compound & method & remark & energy difference E(surface bonds broken) − E(lowest intact form) [eV] \\
\hline
Mg_2 adsorbed on the (2×2) O(hcp)/Ru(0001) surface at 0.25 ML O coverage & r2SCAN+rVV10 & the slab's magnetism may be an artefact; this method missed its lab check; reactions weren't searched for, so a lower one may exist & -0.54 \\